Calculated properties

We ran HSE06 on the Zn interstitial in wurtzite aluminum nitride (q = +2) and found that its d(Zn–N) to the closest N atom is 1.89 Å, its Zn–N stretching force constant for the nearest N atom is 12.8 eV/Å², its Zn–N distance (2nd to 3rd nearest N atoms) is 2.19 Å, its bond-stretching force constant between zinc and each of its 2nd to 3rd closest nitrogen atoms is 1.0 eV/Å², its d(Zn–N) for the 4th–5th nearest N atoms is 2.24 Å and its bond-stretching force constant k between Zn and its 4th through 5th closest N atoms is 0.4 eV/Å².